DFT results

sphalerite zinc selenide, substitutional As impurity at the Zn site, q = +1
functional: DFT-HSE06
remark: from a small supercell, whose images affect the defect strongly
As–Se distance to the 4 nearest Se neighbors: 2.59 Å
force constant k of the As–Se stretch (4 nearest Se atoms): 3.5 eV/Å²